DFT results

Al3AsSb2 [No. 44], external pressure of 4.5 GPa by GGA-PBEsol (remark: without LO-TO splitting) → highest-frequency Γ mode without LO–TO splitting 374 cm^-1
Co2La2Ca [No. 10] by HSE (remark: doubtful: this method may have relaxed the cell to another structure than the given one) → mean atomic volume 27 Å3/atom
YAg5 [F-43m] by r²SCAN-L → computed VBM–CBM gap 0.0 eV
PtRhMnSc [No. 216] by HISS → computed VBM–CBM gap 0.0 eV
Cu2CdSiS2Se2 [Fmm2], at 1 GPa by HSE → mean atomic volume 21 Å3/atom
4H-silver, +2.4% [11-20] uniaxial strain by r²SCAN+D3(BJ) → computed VBM–CBM gap 0.0 eV [observed: unstrained Ag (Fm-3m): band gap = 0 eV (a metal, no gap)]
AlGaN2 [No. 129], +0.8% biaxial strain parallel to (001) by LDA → strain energy 1.635 meV/atom, half-trace of the in-plane stress tensor (compression negative) 3.485 GPa
NaMgSb [P4/nmm] by GW (G0W0 from HSE06) → computed VBM–CBM gap 2.0 eV